1. Ni3Si (Pm-3m), (311) surface, 5.2 Å film: HSE density of states within about 0.2 eV of the Fermi level 0.328 states/eV per atom
2. Co4Ni (Immm): LDA (VWN) density of states within about 0.2 eV of the Fermi level 1.115 states/eV per atom, spin polarisation near the Fermi level -70.42 %, largest spin moment on one atom 1.630 μB
3. Cd4SnS5 (I4/mmm), (001) surface, 13.6 Å film: GGA-PBEsol density of states within about 0.2 eV of the Fermi level 0.167 states/eV per atom
4. V7W2Mo2 (C2/m), (100) facet, 5.4-Å-thick slab: r²SCAN density of states within about 0.2 eV of the Fermi level 1.247 states/eV per atom
5. SrLaO4 (Cm), (010) surface, 10.1 Å film: BLYP density of states within about 0.2 eV of the Fermi level 1.204 states/eV per atom
6. Mg2Y3Ag (P4/mmm), (110) facet, 10.4-Å-thick slab: r²SCAN density of states within about 0.2 eV of the Fermi level 1.049 states/eV per atom
7. Sr2AgGa (Amm2), (010) facet, 4.5-Å-thick slab: r2SCAN+SOC (remark: doubtful) density of states within about 0.2 eV of the Fermi level 0.595 states/eV per atom
8. Ag5Cu4 (Fmm2), (010) facet, 17.6-Å-thick slab: GGA-PBEsol density of states within about 0.2 eV of the Fermi level 0.267 states/eV per atom
9. CrRh2 (P6_3/mmc), (0001) facet, 6.4-Å-thick slab: SCAN+rVV10 density of states within about 0.2 eV of the Fermi level 0.641 states/eV per atom
10. NiBiSe, film, in (001) orientation,, about 9 Å thick, with arsenic in place of the outermost bismuth: r²SCAN density of states within about 0.2 eV of the Fermi level 0.532 states/eV per atom
11. NbRuRhAl (P4mm), (110) facet, 8.5-Å-thick slab: r2SCAN+SOC density of states within about 0.2 eV of the Fermi level 0.531 states/eV per atom
12. HfRhPtIn (I-4m2), (100) facet, 8.4-Å-thick slab: v2-sregTM density of states within about 0.2 eV of the Fermi level 0.602 states/eV per atom